First-principles data

formula	system	functional	maximum excursion d_max of the primary knock-on atom (PKA) following a recoil of 27.1 eV [Å]	maximum excursion d_max of the primary knock-on atom (PKA) following a recoil of 29.7 eV [Å]
WSe2	recoiling Se atom, 2H polytype, bonded to 3 W, 168-atom cell at 0 K, at r2SCAN+rVV10's lattice, kicked about 3° off [11-20], 47° from pointing at a bonded neighbour, on a line that passes 0.2 Å from the Se atom 3.3 Å ahead	r²SCAN molecular dynamics	2.93	3.73